TaBa₃N₃ (space group Cmcm, #63) / mBJ / calculated smallest direct gap 0.980 eV
CrAu3 (space group Pm-3m) / rSCAN / density of states within about 0.2 eV of the Fermi level 0.325 states/eV per atom / mean Fermi velocity 6.805 10⁵ m/s / spin polarisation near the Fermi level -17.46 % / largest spin moment on one atom 4.009 μB
Sc₃SeP₂ (space group Immm, #71) / PBEsol (remark: without LO-TO splitting) / highest zone-center phonon 341 cm⁻¹
Ni₃Ag₂Co₃ (space group P3m1, #156) / HSE06 / magnetic moment 1.07 μB per atom
CaTi2Ga4 (space group I4/mmm) / LDA (remark: doubtful: it includes the strain energy of another functional's geometry) / formation energy -0.50 eV per atom
CdAu₂SiSe₂Te₂ (space group Fmm2, #42) / BLYP / formation energy -0.17 eV per atom
Cs₃SO₄H (space group P4̄3m, #215) / AM05 / calculated smallest direct gap 3.035 eV
ordered Sn₀.₅Ge₀.₅S₀.₂₅Te₀.₂₅Se₀.₅ (space group Pm, #6) / r2SCAN+rVV10 / volume 26.1 Å³ per atom